Calculations on interstitial Na in AgHg2AlSe4 (space group I-42m) with the study of a defect (r2SCAN+rVV10, against HSE06's band edges) yield an E_f(defect) at EF = (EV + EC)/2 for the most favorable chemical potentials of 0.45 eV and an energy to form the interstitial from its elemental reservoir at a mid-gap Fermi level of -1.55 eV. Calculations on a (100)-oriented surface of NaSb (space group P2_1/c) with the study of adsorption in HSE06 (starting from r2SCAN+rVV10's structures) yield a ΔE_ads(CO) at the HSE06 level of -0.16 eV. Calculations on Li3BN2 (space group P4_2/mnm) with r2SCAN yield a density of 1.78 g/cc, a formation energy with respect to competing phases of -200 meV per atom and an E_coh per atom of 4.37 eV/atom. Measurements on Li3BN2 (α, tetragonal, P42212) find a density of 1.75 g/cm³ (experimental density). Calculations on SnTe3O8 (space group Ia-3) with r2SCAN yield a theoretical energy gap of 3.84 eV. With r2SCANh, we obtain for ordered Mg0.25Zn1.75Ta2O7 (space group C2) a magnetic moment of 0.00 μB per atom. Calculations on a neutral oxygen vacancy defect in Fe2GeO5 (space group P-1) with r2SCAN+U yield a total magnetic moment difference (cell with one vacancy minus perfect cell) of 0.00 μB. With r2SCAN, we obtain for a (110)-oriented surface of RbSm2CuSe4 (space group Cmcm) an E_surf of 0.52 J/m^2. Calculations on an interstitial bromine atom in CuHg2AlSe4 (space group I-4) with a hydrogen-like model (on r2SCAN's band mass) (remark: a hydrogen-like estimate) yield a donor level below the CBM of 0.00 eV and a depth of the defect's deepest level from the nearer band edge of 0.00 eV. Calculations on Tl7CuS8O24F8 (space group Cm) with HSE06 yield a formation enthalpy of -1.48 eV/atom. Calculations on the (001) surface of La3AsN2 (space group Pmmn) with r2SCAN yield an E_surf of 0.71 J/m^2. With r2SCAN+rVV10, we obtain for ordered AgIn0.5Al0.5Se2 (space group I-4) a formation enthalpy of -0.60 eV/atom. With r2SCAN, we obtain for Ca4RhZn (space group F-43m) a formation enthalpy of -0.25 eV/atom.